First-principles data

According to HSE06, near-interfacial V_O defect with one N atom added, a-Al2O3 on a-InGaZnO4 (d_int = 0.2 Å (in a-InGaZnO4, from interface #1)) (remark: one site in one model; shallow levels aren't counted; includes a wider rearrangement of the stack) has a stable charge with the Fermi level at the VBM of amorphous InGaZnO4 of 4 e and a stable charge with the Fermi level at the CBM of amorphous InGaZnO4 of -1 e. At the HISS level, oxygen vacancy with incorporated hydrogen near the interface of amorphous SiO2 on amorphous InGaZnO4, model 2 (d_int = 5.7 Å (in a-SiO2, from interface #1)) (remark: one site in one model; shallow levels aren't counted; the passivant doesn't stay bonded at the defect; its depth differs with its charge) shows a stable charge with the Fermi level at the VBM of amorphous InGaZnO4 of 3 e and a stable charge with the Fermi level at the CBM of amorphous InGaZnO4 of 1 e.